First-principles data

harmonic transition-state theory on optB88-vdW//rev-vdW-DF2 gives the reaction N(CH3)2* + CH3OH* → HN(CH3)2* + CH3O* on Mo(111) (remark: the same calculation in rev-vdW-DF2 missed its lab check on barriers) a lg(k_f/s⁻¹) at 200 °C, site-normalised, unit coverages of 10.3, a lg(k_f/s⁻¹) at 300 °C, site-normalised, unit coverages of 10.7, a lg(k_f/s⁻¹) at 400 °C, site-normalised, unit coverages of 11.0 and a lg(k_rev/s⁻¹) at 300 °C, site-normalised, unit coverages of 6.2.
harmonic transition-state theory on optB88-vdW//rev-vdW-DF2 gives dissociation of adsorbed SiI2OCH(CH3)2 into SiIOCH(CH3)2* and I* on Si-terminated C54 TiSi2(111) (remark: the same calculation in rev-vdW-DF2 missed its lab check on barriers) a log10 of the forward rate coefficient in s⁻¹ at 200 °C of 11.3, a log10 of the forward rate coefficient in s⁻¹ at 300 °C of 11.6, a log10 of the forward rate coefficient in s⁻¹ at 400 °C of 11.8 and a lg(k_rev/s⁻¹) at 300 °C, site-normalised, unit coverages of 11.0.
harmonic transition-state theory on r2SCAN+rVV10//rev-vdW-DF2 gives RhCl(CO)2* → Rh(CO)2* + Cl* on Rh(111) precovered with 9.9 O/nm² (1.01 nm² cell) (remark: the same calculation in rev-vdW-DF2 missed its lab check on clean surfaces' barriers; the layer rearranges into a higher form than its reference, and a lower one may exist; the search may have missed a lower arrangement of the layer; the slab's lower magnetic state isn't used) a log10 of the forward rate coefficient in s⁻¹ at 200 °C of 5.9, a log10 of the forward rate coefficient in s⁻¹ at 300 °C of 7.1, a log10 of the forward rate coefficient in s⁻¹ at 400 °C of 8.0, a lg(k_rev/s⁻¹) at 300 °C, site-normalised, unit coverages of 11.4 and a base-10 logarithm of the reaction probability per incident gas molecule at 300 °C, if not blocked by the layer of 0.0.
harmonic transition-state theory on r2SCAN+rVV10//rev-vdW-DF2 predicts that the reaction CH3C(CH2)CHC(CH2)(CH3)O* → dmpd* + O* on Ru(10-15) (dmpd: 2,4-dimethylpentadienyl) (remark: the same calculation in rev-vdW-DF2 missed its lab check on barriers) has a log10 of the forward rate coefficient in s⁻¹ at 200 °C of 6.1, a log10 of the forward rate coefficient in s⁻¹ at 300 °C of 7.4, a log10 of the forward rate coefficient in s⁻¹ at 400 °C of 8.3 and a lg(k_rev/s⁻¹) at 300 °C, site-normalised, unit coverages of -10.4.
harmonic transition-state theory on r2SCAN+rVV10//rev-vdW-DF2 predicts that the surface reaction CH3C(O)CHCHCHCH_ads → CH2C(O)CHCHCHCH_ads + H_ads on single-crystal Ir(211) (remark: the same calculation in rev-vdW-DF2 missed its lab check on barriers) has a log10 of the forward rate coefficient in s⁻¹ at 200 °C of 10.2, a log10 of the forward rate coefficient in s⁻¹ at 300 °C of 10.6, a log10 of the forward rate coefficient in s⁻¹ at 400 °C of 10.9 and a lg(k_rev/s⁻¹) at 300 °C, site-normalised, unit coverages of 2.9.
harmonic transition-state theory on RPBE//rev-vdW-DF2 predicts that the reaction Ti(cyclo[CCHCHCHCH])(N(CH3)2)3* → Ti(N(CH3)2)3* + cyclo[CCHCHCHCH]* on Si-terminated TiSi(210) (axes b < c < a) has a log10 of the forward rate coefficient in s⁻¹ at 200 °C of 2.8, a log10 of the forward rate coefficient in s⁻¹ at 300 °C of 4.4, a log10 of the forward rate coefficient in s⁻¹ at 400 °C of 5.5 and a lg(k_rev/s⁻¹) at 300 °C, site-normalised, unit coverages of 0.8.
harmonic transition-state theory on RPBE//rev-vdW-DF2 gives the reaction cyclo[C(CH2CH3)(SiCl)CHCHCHCH]* → cyclo[C(CH2CH3)(Si)CHCHCHCH]* + Cl* on Ni/Si-terminated NiSi(010) (axes b < a < c) a log10 of the forward rate coefficient in s⁻¹ at 200 °C of 9.1, a log10 of the forward rate coefficient in s⁻¹ at 300 °C of 9.7, a log10 of the forward rate coefficient in s⁻¹ at 400 °C of 10.2 and a lg(k_rev/s⁻¹) at 300 °C, site-normalised, unit coverages of 9.5.
harmonic transition-state theory on RPBE//rev-vdW-DF2 gives the reaction SiOCH(CH2N(CH3)2)(CH3)* → dmap* + Si* on Ni-terminated δ-Ni2Si(100) (axes b < a < c) (dmap: 1-dimethylamino-2-propoxide) (remark: the saddle has no imaginary mode on a rigid slab) a log10 of the forward rate coefficient in s⁻¹ at 200 °C of -1.3, a log10 of the forward rate coefficient in s⁻¹ at 300 °C of 1.1 and a log10 of the forward rate coefficient in s⁻¹ at 400 °C of 2.9.
harmonic transition-state theory on rev-vdW-DF2 gives the surface reaction OOH_ads → O2_ads + H_ads on single-crystal Cu(111) (remark: this method missed its lab check on barriers) a log10 of the forward rate coefficient in s⁻¹ at 200 °C of 1.2, a log10 of the forward rate coefficient in s⁻¹ at 300 °C of 3.2, a log10 of the forward rate coefficient in s⁻¹ at 400 °C of 4.7 and a lg(k_rev/s⁻¹) at 300 °C, site-normalised, unit coverages of 6.9.
harmonic transition-state theory on RPBE//rev-vdW-DF2 gives scission of CHNH2* into CHNH* and H* on the (011) face of PtSi terminated by Si (axes b < a < c) a log10 of the forward rate coefficient in s⁻¹ at 200 °C of 6.4, a log10 of the forward rate coefficient in s⁻¹ at 300 °C of 7.5, a log10 of the forward rate coefficient in s⁻¹ at 400 °C of 8.3 and a lg(k_rev/s⁻¹) at 300 °C, site-normalised, unit coverages of 6.4.
harmonic transition-state theory on r2SCAN+rVV10//rev-vdW-DF2 predicts that the reaction Ti(NH3)Br* → Ti(HBr)(NH2)* on N/Ti-terminated TiN(100) (remark: the same calculation in rev-vdW-DF2 missed its lab check on barriers; a lower path, on which other bonds change too, may exist) has a log10 of the forward rate coefficient in s⁻¹ at 200 °C of -13.6, a log10 of the forward rate coefficient in s⁻¹ at 300 °C of -9.0, a log10 of the forward rate coefficient in s⁻¹ at 400 °C of -5.7 and a log10 k_r (s⁻¹) for the reverse reaction at 300 °C of 2.9.
harmonic transition-state theory on r2SCAN+rVV10//rev-vdW-DF2 predicts that the reaction COOH* → CO* + OH* on Al-terminated RuAl(100) (remark: the same calculation in rev-vdW-DF2 missed its lab check on barriers) has a log10 of the forward rate coefficient in s⁻¹ at 200 °C of 7.1, a log10 of the forward rate coefficient in s⁻¹ at 300 °C of 8.1, a log10 of the forward rate coefficient in s⁻¹ at 400 °C of 8.7 and a lg(k_rev/s⁻¹) at 300 °C, site-normalised, unit coverages of 4.0.